DFT results

Q: What does DFT (r2SCAN) give for Mo2P3 (C2/m)?
A: The net moment is 0.00 μB/atom.

Q: What does DFT (r2SCAN) give for S2TlY4 (Cmcm)?
A: The net moment is 0.00 μB/atom.

Task: estimate the DFT (r2SCAN) result for Cr8O21 (P-1).
Answer: net moment 0.00 μB/atom

Task: estimate the DFT (r2SCAN) result for AsNi2 (Cmc21).
Answer: net moment 0.00 μB/atom

Task: estimate the r²SCAN+rVV10 result for aragonite (calcium carbonate).
Answer: net moment 0.00 μB/atom

Task: estimate the DFT (r2SCAN) result for CsCa(CO3)F (P-62m).
Answer: net moment 0.00 μB/atom

Task: estimate the r²SCAN+rVV10 result for thorium nitride fluoride (R-3m).
Answer: net moment 0.00 μB/atom

Q: What does r²SCAN+rVV10 give for Na2NiSe4Ta (C2/c)?
A: The net moment is 0.00 μB/atom.

Q: What does DFT (r2SCAN) give for Hf2N3Ti2 (C2/m)?
A: The net moment is 0.00 μB/atom.

Task: estimate the HSEsol result for TlAl31Ge16Te16 (P2).
Answer: net moment 0.00 μB/atom

Task: estimate the r²SCAN+rVV10 result for Ag2PbSSe2 (Cmc21).
Answer: net moment 0.00 μB/atom

Q: What does r²SCAN+rVV10 give for YInSe3 (Cmc21)?
A: The net moment is 0.00 μB/atom.

Q: What does r²SCANh give for Be8Cd7P32Sn16Sr (P-4)?
A: The net moment is 0.00 μB/atom.

Task: estimate the DFT (r2SCAN) result for Ca3Ge4 (P63/m).
Answer: net moment 0.00 μB/atom

Q: What does DFT (r2SCAN) give for Pd72Si23W (P1)?
A: The net moment is 0.00 μB/atom.

Q: What does DFT (r2SCAN) give for aluminum trichloride (C2/m)?
A: The net moment is 0.00 μB/atom.

Q: What does optB86b-vdW give for ilmenite-type lithium metaarsenate?
A: The net moment is 0.00 μB/atom.

Task: estimate the DFT-PBEsol result for Ge4Hf4Ni (C2/m).
Answer: net moment 0.00 μB/atom

Task: estimate the DFT (r2SCAN) result for ordered Ba1.875Ca0.125Ti3O8 (Cm).
Answer: net moment 0.00 μB/atom

Q: What does DFT (r2SCAN) give for Co3Ga (P63/mmc)?
A: The net moment is 1.25 μB/atom.

Task: estimate the DFT (r2SCAN) result for S2SnTi (R-3m).
Answer: net moment 0.00 μB/atom

Q: What does optB86b-vdW give for MoSeS (P-3m1)?
A: The net moment is 0.00 μB/atom.

Task: estimate the r²SCAN+rVV10 result for Br2La2O (P-3m1).
Answer: net moment 0.00 μB/atom

Q: What does hybrid DFT (HSE06) give for BeCu2GeS4 (I-4)?
A: The net moment is 0.00 μB/atom.

Q: What does HSE06+D3 give for GST124 (R3m)?
A: The net moment is 0.00 μB/atom.

Task: estimate the DFT (r2SCAN) result for YbAlB4 (Pbam).
Answer: net moment 0.00 μB/atom

Q: What does DFT (r2SCAN) give for O5SnTi2 (P21/m)?
A: The net moment is 0.00 μB/atom.

Task: estimate the DFT (r2SCAN) result for Ge2KLuO6 (C2/c).
Answer: net moment 0.00 μB/atom

Task: estimate the hybrid DFT (HSE06) result for barium tellurite (P21/m).
Answer: net moment 0.00 μB/atom

Q: What does hybrid DFT (HSE06) give for AgMg2InTe4 (I-42m)?
A: The net moment is 0.00 μB/atom.

Q: What does DFT (r2SCAN) give for KCdP (P4/nmm)?
A: The net moment is 0.00 μB/atom.

Task: estimate the DFT (r2SCAN) result for BiO2Sc2 (I4/mmm).
Answer: net moment 0.00 μB/atom